DFT results

Calculations on the reaction As4(g) → As4* (adsorption of a growth species) on bare InAs(111)B surface in its (2×2) phase (in-plane supercell area 1.92 nm²) with r2SCAN+rVV10 (remark: not checked against measurements) yield an adsorption energy E_ads (negative if bound) of -0.55 eV.